With PBE0-D3(BJ) on r2SCAN+rVV10 geometries, we obtain for one Xe atom in a-SiO₂ after densification (single-cell bottleneck in a ring containing 8 silicon and 8 oxygen atoms, center-to-nearest-atom distance 1.69 Å in the pristine glass, closest approach 2.70 Å between Xe and O) (remark: not checked against measurements; the glass is a bond-switching model) a barrier to permeation (highest point of the easiest path through the glass, relative to the free gas) of 3.96 eV and a barrier to diffusion (highest point of the easiest path through the glass, relative to the lowest site) of 3.88 eV.
Calculations on an O atom (neighbours Ga at 1.95 Å (which has 4 O), In at 2.12 Å (4 O), In at 2.18 Å (5 O), In at 2.41 Å (4 O); 2.93 Å from the defect) at an O vacancy (charge +1; the missing O was bonded to 2 In and 1 Ga; nearest metals In at 2.1 Å, In at 2.2 Å, Ga at 3.0 Å, In at 3.2 Å and Ga at 3.5 Å) in non-crystalline InGaZnO₄ with DFT (r2SCAN) (remark: not checked against measurements; a learned potential made the glass; it may ionize in a larger cell; this form is never the stable one in HSE06) yield an isotropic ¹⁷O hyperfine coupling of -139 MHz, a principal ¹⁷O hyperfine value (smallest in size) of -125 MHz, a principal ¹⁷O hyperfine value (middle in size) of -126 MHz and a principal ¹⁷O hyperfine value (largest in size) of -167 MHz.